Calculated properties

We ran rev-vdW-DF2 on an ordered monolayer of the carboxylic acid C11H5F17O2 (R-COOH → RCOO* + H*, R = 1H,1H,2H,2H-perfluorodecyl, H* on a surface anion) on clean rutile GeO₂(110) slab (1-molecule cell, 2.8 molecules/nm²) (remark: not checked against measurements; sensitive to the slab's thickness) and found that its monolayer formation energy per molecule from the uncoated substrate and the vapor (negative values favorable) is -2.75 eV and its reaction energy per unit area relative to the uncoated surface and gas-phase molecules (negative = favorable) is -7.7 eV/nm².

We ran BEEF-vdW on rev-vdW-DF2 geometries on an ordered monolayer of the sulfonic acid C6H6O3S (R-SO3H → RSO3* + H*, R = phenyl, H* on a surface anion) on clean AlN(101̄0) surface (2-molecule cell, 2.59 molecules/nm²) (remark: not checked against measurements) and found that its monolayer formation energy per molecule from the uncoated substrate and the vapor (negative values favorable) is -4.82 eV.

When an ordered monolayer of the amine C4H11N (R-NH2 → RNH2*, R = butyl) on bare Au(111) (5.49 molecules per nm², 2 per cell) is calculated with BEEF-vdW on rev-vdW-DF2 geometries (remark: not checked against measurements; without the herringbone reconstruction; not every molecule is bonded to the surface), the monolayer formation energy per molecule from the uncoated substrate and the vapor (negative values favorable) is -0.57 eV.

When an ordered monolayer of the phosphonic acid C7H9O3P (R-PO(OH)2 → RPO3H* + H*, R = benzyl, H* on a surface anion) on bare anatase TiO2(101) (3.45 molecules per nm², 2 per cell) is calculated with r2SCAN+rVV10 on rev-vdW-DF2 geometries (remark: not checked against measurements), the monolayer formation energy per molecule from the uncoated substrate and the vapor (negative values favorable) is -2.70 eV.

We ran rev-vdW-DF2 on an ordered monolayer of the phosphonic acid C6H7O3P (R-PO(OH)2 → RPO3H* + H*, R = phenyl, H* on a surface anion) on adsorbate-free α-Al₂O₃(11̄02) (2-molecule cell, 4.11 molecules/nm²) (remark: not checked against measurements; protons moved, so the layer isn't quite the equation's product) and found that its monolayer formation energy per molecule from the uncoated substrate and the vapor (negative values favorable) is -4.35 eV and its reaction energy per unit area relative to the uncoated surface and gas-phase molecules (negative = favorable) is -17.9 eV/nm².

We ran rev-vdW-DF2 on an ordered monolayer of the thiol C11H24OS (R-SH → RS* + ½ H2, R = 11-hydroxyundecyl) on bare Ni(111) surface (2-molecule cell, 5.5 molecules/nm²) (remark: not checked against measurements) and found that its monolayer formation energy per molecule from the uncoated substrate and the vapor (negative values favorable) is -2.61 eV, its reaction energy per unit area relative to the uncoated surface and gas-phase molecules (negative = favorable) is -14.3 eV/nm² and its Φ_bare is 5.37 eV.

When an ordered monolayer of the carboxylic acid C8H8O2 (R-COOH → RCOO* + ½ H2, R = benzyl) on bare Ag(111) surface (1-molecule cell, 3.47 molecules/nm²) is calculated with optB88-vdW on rev-vdW-DF2 geometries (remark: not checked against measurements), the monolayer formation energy per molecule from the uncoated substrate and the vapor (negative values favorable) is -0.98 eV.

When an ordered monolayer of the thiol C10H5F17S (R-SH → RS* + H*, R = 1H,1H,2H,2H-perfluorodecyl, H* on a surface anion) on clean rutile SnO₂(110) slab (1-molecule cell, 2.33 molecules/nm²) is calculated with BEEF-vdW on rev-vdW-DF2 geometries (remark: not checked against measurements; sensitive to the slab's thickness), the monolayer formation energy per molecule from the uncoated substrate and the vapor (negative values favorable) is -2.43 eV.

We ran r2SCAN+rVV10 on rev-vdW-DF2 geometries on an ordered monolayer of the amine C8H19N (R-NH2 → RNH2*, R = octyl) on bare Cu(110) surface (1-molecule cell, 3.72 molecules/nm²) (remark: not checked against measurements; a thicker slab binds a little more weakly) and found that its monolayer formation energy per molecule from the uncoated substrate and the vapor (negative values favorable) is -1.62 eV.

We ran rev-vdW-DF2 on an ordered monolayer of the phosphonic acid C7H9O3P (R-PO(OH)2 → RPO3H* + H*, R = benzyl, H* on a surface anion) on clean GaN(101̄0) surface (2-molecule cell, 4.06 molecules/nm²) (remark: not checked against measurements; protons moved, so the layer isn't quite the equation's product) and found that its monolayer formation energy per molecule from the uncoated substrate and the vapor (negative values favorable) is -4.58 eV and its reaction energy per unit area relative to the uncoated surface and gas-phase molecules (negative = favorable) is -18.6 eV/nm².

We ran BEEF-vdW on rev-vdW-DF2 geometries on an ordered monolayer of the amine C10H6F17N (R-NH2 → RNH2*, R = 1H,1H,2H,2H-perfluorodecyl) on bare Al(111) surface (1-molecule cell, 3.63 molecules/nm²) (remark: not checked against measurements; a thicker slab binds a little more weakly) and found that its monolayer formation energy per molecule from the uncoated substrate and the vapor (negative values favorable) is -1.39 eV.

We ran BEEF-vdW on rev-vdW-DF2 geometries on an ordered monolayer of the thiol C6HF5S (R-SH → RS* + ½ H2, R = pentafluorophenyl) on clean TiN(100) surface (1-molecule cell, 2.8 molecules/nm²) (remark: not checked against measurements) and found that its monolayer formation energy per molecule from the uncoated substrate and the vapor (negative values favorable) is -1.47 eV and its Φ_bare is 3.15 eV.

When an ordered monolayer of the thiol C18H38S (R-SH → RS* + ½ H2, R = octadecyl) on bare Re(0001) surface (1-molecule cell, 5.08 molecules/nm²) is calculated with rev-vdW-DF2 (remark: not checked against measurements), the monolayer formation energy per molecule from the uncoated substrate and the vapor (negative values favorable) is -3.29 eV, the reaction energy per unit area relative to the uncoated surface and gas-phase molecules (negative = favorable) is -16.7 eV/nm² and the Φ_bare is 5.24 eV.

We ran BEEF-vdW on rev-vdW-DF2 geometries on an ordered monolayer of C6H6O (R-OH → RO* + ½ H2, R = phenyl) on bare Mo(110) (3.58 molecules per nm², 1 per cell) (remark: not checked against measurements; a ring has leant over, and binds through its carbons) and found that its monolayer formation energy per molecule from the uncoated substrate and the vapor (negative values favorable) is -1.22 eV.

When an ordered monolayer of the phosphonic acid C18H39O3P (R-PO(OH)2 → RPO3H* + ½ H2, R = octadecyl) on bare ZrN(100) (4.77 molecules per nm², 1 per cell) is calculated with optB88-vdW on rev-vdW-DF2 geometries (remark: not checked against measurements), the monolayer formation energy per molecule from the uncoated substrate and the vapor (negative values favorable) is -6.11 eV.

We ran BEEF-vdW on rev-vdW-DF2 geometries on an ordered monolayer of the sulfonic acid C4H10O3S (R-SO3H → RSO3* + H*, R = butyl, H* on a surface anion) on bare (1̄11) surface of the monoclinic polymorph of ZrO₂ (1-molecule cell, 2.25 molecules/nm²) (remark: not checked against measurements) and found that its monolayer formation energy per molecule from the uncoated substrate and the vapor (negative values favorable) is -2.66 eV.

We ran rev-vdW-DF2 on an ordered monolayer of the amine C10H6F17N (R-NH2 → RNH2*, R = 1H,1H,2H,2H-perfluorodecyl) on bare Co(0001) surface (2-molecule cell, 3.81 molecules/nm²) (remark: not checked against measurements) and found that its monolayer formation energy per molecule from the uncoated substrate and the vapor (negative values favorable) is -1.55 eV, its reaction energy per unit area relative to the uncoated surface and gas-phase molecules (negative = favorable) is -5.9 eV/nm² and its Φ_bare is 5.23 eV.